First-principles data

[HSE06] Y2Ni4ZnAs3 (P-4m2), neutral Ni vacancy (site 1 of 3), 30-atom cell, from the pure elements (remark: doubtful: it includes the strain energy of another functional's geometry): defect formation energy = 0.82 eV